Calculated properties

According to HISS, S3SeV5 (Cm, no. 8) has a computed bandgap energy of 0.0 eV.
At the DFT-HSE06 level, O8Sr6Ti (Fm-3m, no. 225) shows a computed bandgap energy of 4.7 eV.